With r2SCAN, we obtain for an O atom (bonded to 2 In and 2 Zn; 3.34 Å from the defect) at an O vacancy (charge 0; the missing O was bonded to 2 In and 2 Zn; nearest metals Zn at 1.6 Å, In at 1.9 Å, In at 2.2 Å, Zn at 2.4 Å and In at 3.5 Å) in amorphous indium gallium zinc oxide with an atomic ratio of In:Ga:Zn = 2:1:1 (remark: not checked against measurements; a learned potential made the glass; with the core hole its sign may differ) an initial-state O 1s binding energy relative to the average for oxygen in the defect-free film of 0.21 eV and an initial-state ΔBE(O 1s) vs. the same atom without the defect of 0.12 eV.

With transition-state theory with Eckart tunneling on PBE0-D3(BJ)//ωB97X-D3(BJ), we obtain for the gas-phase reaction Si(CH3)3(OCH3) + SiH3OH → Si(CH3)3(OSiH3) + CH3OH (second reactant: a molecular model of a lone silanol, in its smallest model; surface modeled: silica) (remark: not checked against measurements) a log10 of the bimolecular rate constant in cm³/(molecule·s) at 100 °C (high-pressure limit) of -29.7, a log10 of the bimolecular rate constant in cm³/(molecule·s) at 200 °C (high-pressure limit) of -26.7, a log10 of the bimolecular rate constant in cm³/(molecule·s) at 300 °C (high-pressure limit) of -24.8 and a log10 of the bimolecular rate constant in cm³/(molecule·s) at 400 °C (high-pressure limit) of -23.4.

With r²SCAN on r²SCAN+rVV10 geometries, we obtain for a surface O atom (bonded to Zn and Ga, and to B of the adsorbate; 0.5 Å below the adsorbate-free surface's top heavy atom) beside intact adsorbed BF3 on amorphous InGaZnO4 with 6.9 OH per nm² (coverage 0.86 per nm²) (remark: one small patch, and a learned potential made the glass; the surface is metastable, as it has a lower form; partly dissociated, with a bond stretched by over 18%; a bond of the surface opens) a Bader effective charge of oxygen in the ground state of -1.44 e and a final-state partial charge on O from Bader analysis, including the charge of the core hole of -0.85 e.

Calculations on an added Pb atom in organosilicate glass (SiCOH), methyl-to-silicon ratio 2:3 (E_F = E_CBM − E_g/2) with HSE06 on r²SCAN geometries (remark: not checked against measurements; the glass is a bond-switching model; a higher charge may be more stable) yield a charge state with the lowest formation energy of 1 e.

Calculations on Cl substituting for Al at the coincidence interface of Al-terminated θ-CuAl2(001) with TiN(001) (one solute atom per 0.72 nm², matched at 1:4 surface cells, rotated by 0°, TiN strained by 0.3% and 0.3%) with r2SCAN (remark: this method missed its lab check; an idealized interface, with no sites tried inside the TiN) yield a Rice-Wang change in work of separation per solute atom, solute on the CuAl2 fracture surface (negative if embrittling) of -2.49 eV and a solute-induced change in the work of separation per unit area, with the solute left on the CuAl2 fracture surface of -0.55 J/m².

With DD-r²SCAN, we obtain for the fluorine–magnesium complex (F_i–Mg_Ga) in hexagonal gallium mononitride (lowest-energy configuration for each charge state) (remark: not checked against measurements) a relaxation volume for q = -2, E_F at the VBM of 11.6 Å³, a defect relaxation volume in charge state -2 at E_F = E_CBM of -0.4 Å³, a rate of change of the formation energy with equibiaxial tensile strain in (001), charge -2, Fermi level at the top of the valence band of -173 meV/%, a dE_f/dε for uniaxial stress ∥ [100] (ε > 0 in tension, q = -2, E_F = E_VBM, min. over orientations) of -63 meV/% and a max. dE_f/dε over orientations (uniaxial stress ∥ [100], tensile ε > 0, q = -2, E_F = E_VBM) of -56 meV/%.

Calculations on the hydrogen–gallium complex (H_i–Ga_Hf) in monoclinic hafnium zirconate [No. 7] (polar orthorhombic phase, Hf and Zr in alternate (001) planes, charge -2, C1 symmetry, local vibrational mode: the highest of 3) with r2SCAN (remark: the structure may be metastable in r2SCAN) yield a fraction of the mode's kinetic energy localized on the defect's H atom of 0.98.

Calculations on nitrogen incorporated in place of oxygen in an amorphous oxide of In, Ga and Zn in the atomic ratio 4:2:3 (original site bonds O–Ga 1.80 Å, O–Zn 1.89 Å, O–In 2.14 Å, E_F = E_CBM, chemical potentials from ½N2 and ½O2) with HISS (remark: a learned potential made the glass; not checked against measurements, and a related check on crystals missed; one site in one model) yield an energy of formation for charge state +1 of 6.46 eV and an energy of formation for charge state -1 of 3.75 eV.